PBEsol on HSE06 geometries gives the Sn-Zn pair (SnGa–ZnGa) in β-gallium(III) oxide (q = +1, S = 1/2, at the Ga site with 4 O neighbors (avg. 1.84 Å) and the Ga site with 6 O neighbors (avg. 2.00 Å), approximately Cs symmetry) a sum of Ga atomic spin populations of -0.01 electrons, a sum of O atomic spin populations of 0.97 electrons, a sum of Sn atomic spin populations of 0.00 electrons and a sum of Zn atomic spin populations of 0.04 electrons.